| crystal | case | functional | remark | result |
|---|---|---|---|---|
| amorphous InGaZnO4 (cooled at 3 K/ps) | Ga atom (with a share of the trapped electrons; neighbours O at 1.88, 1.88 and 1.97 Å; nearest metal Zn at 2.51 Å; 1.41 Å from the defect) at an O vacancy (charge 0; the missing O was bonded to 2 Ga and 1 Zn; nearest metals Ga at 1.4 Å, Zn at 1.4 Å, Ga at 2.1 Å, Zn at 3.5 Å and Zn at 3.6 Å) | r²SCAN | such values missed their lab check; a learned potential made the glass | ⁷¹Ga quadrupole coupling C_Q (eQV_zz/h) -22.6 MHz; quadrupole asymmetry parameter η 0.85 |
| alpha-quartz silica | interstitial Pt atom, net spin 0 μB at charge 0 and 1 μB at charge -1 | HSE06 | one charge is never the lowest (negative U); such energies were too low in their lab check | vertical photoionization energy for electron emission from charge state -1 3.43 eV; vertical PL energy, valence band hole captured by the defect at q = -1 4.39 eV |